DFT results

With GGA-PBEsol, we obtain for Be on the Ge site in zincblende GeSi (ordered structure, -2 charge state) (remark: from a small supercell, whose images affect the defect strongly) an on-site IFC of Be (isotropic) of 9.8 eV/Å².

With r2SCAN+rVV10//rev-vdW-DF2, we obtain for Co(acac)2 → Co(CH3C(O)CHC(CH2)O)(acac) + H (all species adsorbed on Co(0001)) (acac: acetylacetonate) (remark: this method puts whole depositions too far uphill; its magnetic state may differ from rev-vdW-DF2's; may be bound too weakly, as this method favours another spin) a reaction energy at infinite separation of the adsorbed species of -0.37 eV.

With r2SCAN+rVV10//rev-vdW-DF2, we obtain for the reaction MoCp(NO)* → Mo(NO)* + (Cp)* on Mo(321) (remark: this method puts whole depositions too far uphill; a ligand is bound by another atom than usual) a reaction energy at infinite separation of the adsorbed species of -0.27 eV.

With r2SCAN+rVV10, we obtain for PhSH adsorbed on Ru(0001), with a quarter layer of O in hcp hollows (2×2) (adsorbed without dissociation, 0.99/nm²) (remark: at best metastable, as a reacted form is lower in r2SCAN+rVV10) a distortion energy of the surface on adsorption of 0.06 eV, an adsorbate contribution to the deformation energy of 0.02 eV, an adsorbate-surface interaction energy E_int at the adsorbed geometry of -1.89 eV and a non-local dispersion part of the adsorption energy of -0.60 eV.

Calculations on an O atom (bonded to 2 In, 1 Ga and 1 Zn; 3.82 Å from the defect) at interstitial H (charge -1; as a hydroxyl; nearest metals Ga at 2.5 Å, In at 2.6 Å, Zn at 2.8 Å, Zn at 2.9 Å and In at 3.1 Å) in non-crystalline InGaZnO4 with r²SCAN (remark: such values missed their lab check; a learned potential made the glass; it may ionize in a larger cell; metals trap two of the electrons, and in HSE06 such forms are almost never as stable as charge +1) yield a nuclear quadrupole coupling constant C_Q of ¹⁷O of -2.72 MHz and an EFG asymmetry parameter η of 0.37.

Calculations on Ru migration by the vacancy mechanism in HfN (Fm-3m) (on N's site, paired with a vacancy of N) with PBEsol on r2SCAN geometries (remark: the same calculation in r2SCAN missed its lab check) yield a diffusion activation energy at constant vacancy concentration of 3.11 eV.

With ωB97X-D3(BJ), we obtain for gaseous Ru(PF3)4⁻ (doublet, anion of: tetrakis(trifluorophosphine)ruthenium) a shortest Ru–P bond length (central atom to ligand) of 2.129 Å, a longest Ru(center)–P(ligand) distance of 2.172 Å, a narrowest P–Ru–P angle of 96 ° and a widest angle at ruthenium between two Ru–P bonds of 119 °.

With transition-state theory on r2SCAN+rVV10 (no better than guessing on published processes), we obtain for the initial uptake of tricarbonyl(1,3-cyclohexadiene)ruthenium after the inhibitor butanal (100 Pa; a layer with a one-molecule gap in each cell wherever it stays) on pristine TiN(100) compared to amorphous Si3N4 bearing NH2 (4.3 nm⁻²) and NH (4.3 nm⁻²) (precursor pressure at the surface 10 Pa) (remark: this method missed its lab check on sticking probabilities; first steps on ideal surfaces, not a film's selectivity; one patch of a glass that a learned potential made; the limits are for a further step that takes 1 s or no time; the slab has a lower form; this approach missed its lab check on selectivity; uptake on TiN(100) is rough) a lower bound on log10 of the TiN(100):Si3N4 uptake-rate ratio at 150 °C of -8.4, a lower bound on log10 of the TiN(100):Si3N4 uptake-rate ratio at 250 °C of -7.0, a lower bound on log10 of the TiN(100):Si3N4 uptake-rate ratio at 350 °C of -6.1, an upper limit of lg(R_TiN(100)/R_Si3N4) at T = 150 °C of -5.2, an upper limit of lg(R_TiN(100)/R_Si3N4) at T = 250 °C of -4.6 and an upper limit of lg(R_TiN(100)/R_Si3N4) at T = 350 °C of -4.2.

Calculations on the dissociation of adsorbed SiCl2I into adsorbed SiClI and Cl on the Co/Si-terminated CoSi(100) surface with rev-vdW-DF2 yield a silicon-chlorine distance in the activated complex (bond being broken) of 2.79 Å, an imaginary frequency of the transition state (magnitude, rigid slab) of 95 1/cm, a net Bader charge on the adsorbate in the activated complex of -0.39 e and a change in forward activation energy on including zero-point energy of -0.02 eV.

Calculations on the reaction O-H* + RuCp2 → O-Ru(C5H5)* + CpH (RuCp2 = bis(cyclopentadienyl)ruthenium) at a full inhibitor layer of (dimethylamino)trimethylsilane (bound by SiMe3(NMe2) + H* → SiC3H9* + C2H7N; 2.8 per nm²) on amorphous SiO2 with 4.1 OH per nm² (1.45 nm² cell, gas at 10 Pa) with transition-state theory on r2SCAN+rVV10 (remark: not checked against measurements; one patch of a glass that a learned potential made; the slab has a lower form; with estimated vibrations) yield a lg(r_net / s⁻¹) per site, competing pathways excluded, T = 150 °C of -40.8, a lg(r_net / s⁻¹) per site, competing pathways excluded, T = 250 °C of -33.1 and a lg(r_net / s⁻¹) per site, competing pathways excluded, T = 350 °C of -27.9.

Calculations on monoclinic (P21/c) HfO2 with uncompensated vacancies on 1.56% of the O sites (clamped to the polar phase's (111) plane at 0% biaxial strain, in its own lowest orientation, Hf32O63 cell) with r2SCAN+rVV10 (remark: not checked against measurements; the monoclinic phase is strongly distorted) yield a ΔE vs. polar Pca21 film of 51.5 meV per formula unit.

Calculations on an intermediate in the gas-phase ligand-exchange reaction TaF5 + TiCl4 → TaClF4 + TiCl3F (2S+1 = 1, both reactant-side and product-side bonds present) with ωB97X-D3(BJ) yield an entropy relative to the separated reactants at 298 K and 1 bar of -167.5 J/(mol K), a F–Ti distance for the extra bond between the two reactants of 2.13 Å, a MBO(F–Ti) for the additional bond between reactants 1 and 2 of 0.32 and a Hirshfeld fragment charge (first reactant) of 0.01 e.

Calculations on a Zn atom (neighbours O at 1.86, 1.99, 2.00 and 2.03 Å; H at 1.80 Å; nearest metal Zn at 3.00 Å; 1.8 Å from the defect) at an O vacancy holding two H (charge +1; as two H on metals; the missing O was bonded to 3 In and 1 Zn; nearest metals In at 2.2 Å, In at 2.2 Å, In at 2.5 Å, Zn at 2.6 Å and In at 3.3 Å) in non-crystalline In-Zn oxide of metal composition In:Zn = 2:1 with LAK on r2SCAN geometries (remark: a learned potential made the glass; the structure isn't a minimum in HSE06; this form is never the stable one in HSE06) yield a s-projected atomic spin population (PAW sphere) of -0.015 electrons, a np↑ − np↓ within the atomic PAW sphere of -0.010 electrons and a d-projected spin population within the atomic PAW sphere of 0.105 electrons.

With r²SCAN, we obtain for Ni-doped m-Hf0.5Zr0.5O2 (P21/c), 6.25 cat% Ni, with 3.12% compensating O vacancies (fully relaxed, single Hf15Zr15Ni2O62 SQS) (remark: not checked against measurements) a shortest axis of the pseudocubic unit cell of 5.138 Å, a second-longest pseudocubic lattice parameter of 5.181 Å and a largest pseudocubic lattice parameter of 5.310 Å.

With PBEsol on HSE06 geometries, we obtain for a Ga vacancy with added H (charge -2; 2.9 Å into the amorphous InGaZnO4 from the interface; nearest its centre are H at 0.7 Å, O at 1.3 Å and O at 1.7 Å) in a stack of a-SiO2/a-InGaZnO4 stack (remark: atoms' shifts narrowly missed their lab check; one small model of the interface; includes a wider rearrangement of the stack) an initial-state contribution to the defect-induced Ga 2p binding-energy shift of an atom 3.1 Å from the defect's center of -0.63 eV, a defect-induced chemical shift of the indium 3d binding energy (initial state, one atom, lower-valued of 2 environments at 3.1 Å from the defect centre) of -0.73 eV, an initial-state contribution to the defect-induced In 3d binding-energy shift ΔEB of an individual atom 3.1 Å from the defect center (algebraically higher of 2 distinct shifts at that distance) of -0.64 eV, an initial-state contribution to the defect-induced Ga 2p binding-energy shift of an atom 3.2 Å from the defect's center of -0.36 eV, a defect-induced chemical shift of the oxygen 1s binding energy (initial state, one atom, lower-valued of 2 environments at 3.3 Å from the defect centre) of -0.79 eV and an initial-state contribution to the defect-induced O 1s binding-energy shift ΔEB of an individual atom 3.3 Å from the defect center (algebraically higher of 2 distinct shifts at that distance) of -0.60 eV.

With RPBE, we obtain for Ag (fcc) Σ=5 symmetric tilt GB, GB plane (310), rotation axis [001] (remark: the same calculation in r2SCAN missed its lab check) an EGB of 0.435 J m-2.

Calculations on the gas-phase electron-impact dissociative ionization e + GeF2Cl2 → GeF2Cl⁺ + Cl + 2e with B2GP-PLYP-D3(BJ)//ωB97X-D3(BJ) (remark: not checked against measurements) yield a reaction threshold energy from thermochemistry at 0 K of 13.29 eV.

Calculations on the reaction N-H* + SiH3Me → N-SiH2Me* + H2 (SiH3Me = methylsilane) on amorphous Si2N2O functionalized with NH2 at 1.7/nm², OH at 3.4/nm² and NH at 3.4/nm² (1.18 nm² surface unit cell) with optB88-vdW//r2SCAN+rVV10 (remark: r2SCAN+rVV10 missed its lab check on barriers; its edge-sharing tetrahedra may be unusually reactive; one patch of a glass that a learned potential made; the slab has a lower form) yield a transition-state energy relative to the adsorbed state of 1.54 eV and a TS energy relative to separated reactants of 1.05 eV.

Calculations on the In-C pair (In_Hf–C_O) in baddeleyite-type hafnium(IV) oxide (charge 0, at a 3-fold site of O, C1 symmetry, local vibrational mode: the only one, mainly a stretch of O-C) with r²SCAN (remark: its lab check passed, but had no case like this) yield a harmonic vibrational frequency of 887 1/cm, an ω_harm (¹²C → ¹³C at the defect's C) of 867 1/cm and an ω_harm (¹⁶O→¹⁸O, one O at 1.46 Å from defect C) of 869 1/cm.

Calculations on the ligand transfer F* + SiCl4 → Cl* + SiFCl3, which hands Cl to a top Ga atom (originally bonded to 3 F and 2 O; already with 2 Cl in place of as many F) on fluorinated β-Ga2O3(010), with 11.6 F per nm² (1.37 nm² cell) with ωB97M-V//r2SCAN+rVV10 (remark: not checked against measurements; the surface is metastable, as it has a lower form) yield an adsorption energy before reaction (negative if bound) of -0.71 eV.

With B2GP-PLYP-D3(BJ)//ωB97X-D3(BJ), we obtain for the gas-phase dissociative electron attachment e⁻ + SbH2(OMe) → SbH(OMe) + H⁻ (remark: not checked against measurements) a reaction threshold energy from thermochemistry at 0 K of 2.15 eV.

Calculations on a Si atom (bonded to 4 O at 1.60 to 1.64 Å; 5.7 Å into the amorphous SiO2 from the interface) in a stack of model 2 of the amorphous HfO2/amorphous SiO2 heterostructure with r2SCAN ΔSCF on HSE06 geometries (remark: atoms' shifts narrowly missed their lab check; one small model of the interface; the frozen core made Si's shifts 12% too large in test molecules) yield a ΔBE(Si 2p) vs. the amorphous SiO2 interior mean of 0.19 eV.

Calculations on interstitial Os in diamond cubic Si (Fd-3m) (net spin 1 μB at charge +1 and 2 μB at charge 0) with HISS (remark: such values missed their lab check) yield a ΔE_rel at q = +1, initial geometry q = 0 of 0.03 eV, a Huang–Rhys S of the final charge state +1 after a vertical transition at the geometry of charge state 0 of 1.3, an effective phonon frequency ħΩ for charge state +1 in the +1/0 configuration coordinate diagram of 22 meV, a ΔE_rel at q = 0, initial geometry q = +1 of 0.03 eV, a Huang–Rhys S of the final charge state 0 after a vertical transition at the geometry of charge state +1 of 1.3 and an effective phonon frequency ħΩ for charge state 0 in the +1/0 configuration coordinate diagram of 22 meV.

With PBEsol on r2SCAN+rVV10 geometries, we obtain for a slab model of the monoclinic Hf0.5Zr0.5O2 (-111) surface (P21/c, free-standing, 5 cation layers) (Hf and Zr planes interleaved one by one, top and bottom faces each gaining 4 O as peroxide per 44 Å² cell) (remark: not checked against measurements) a specific surface energy (mean of both faces, relative to the crystal and free O2 at 0 K) of 1.86 J m-2, a formation energy relative to monoclinic P21/c bulk and gas-phase O2 at 0 K of 509.6 meV per cation, an energy to add oxygen from O2 to the adsorbate-free film as peroxide, per added atom (negative if downhill) of 0.501 eV and an absolute electrostatic potential energy difference between the vacuum regions on either side of the slab of 0.02 eV.